| Compound | System | Functional | Remark | Bond dissociation energy (BDE) at 0 K [eV] |
|---|---|---|---|---|
| Sr + I dissociation channel of the isolated SrI molecule | - | CCSD(T)//ωB97X-D3(BJ) | not checked against measurements; the neutral has a lower form | 2.76 |
| the gas-phase dissociation ZrCl4(NHMe2) → ZrCl4 + HNMe2 | - | B2GP-PLYP-D3(BJ)//ωB97X-D3(BJ) | not checked against measurements | 1.17 |
| the gas-phase dissociation CHF2 → CF2 + H | - | CCSD(T)//ωB97X-D3(BJ) | not checked against measurements | 2.66 |
| gas-phase PdOCl fragmenting into PdO and atomic chlorine | - | ωB97M-V//ωB97X-D3(BJ) | not checked against measurements | 2.86 |
| the gas-phase dissociation Rh(SiH3)(CO)2 → Rh(SiH3)(CO) + CO | - | r2SCAN-D4//ωB97X-D3(BJ) | not checked against measurements | 1.72 |
| the gas-phase dissociation Ta(SH)5 → Ta(SH)4 + SH | - | PBE0-D3(BJ)//ωB97X-D3(BJ) | not checked against measurements | 2.52 |
| the gas-phase dissociation SiMe3(OAc) → SiMe3 + OAc | - | ωB97M-V//ωB97X-D3(BJ) | not checked against measurements | 5.41 |
| gas-phase dissociation nBuSH → nBu + SH | parent molecule: 1-butanethiol | CCSD(T)//ωB97X-D3(BJ) | not checked against measurements | 3.12 |